First-principles data

- Ba₂FeO₆Pt [Fm3̄m]: r2SCAN+U states at the Fermi level 0.33 per eV per atom
- Ga₃Pu [P6₃/mmc]: DFT (r2SCAN) states at the Fermi level 0.67 per eV per atom